According to HSE06, substitutional Er on the Al site (ErAl) in InAl7N8 in Cm (ordered compound, not a random alloy, Wyckoff site 2a, 4 × N at d_avg = 1.91 Å) (remark: this charge state isn't settled) has a minimum Er–N interatomic distance in charge state 0 of 2.16 Å and a distance of the Er atom from the lattice site, charge 0 of 0.04 Å.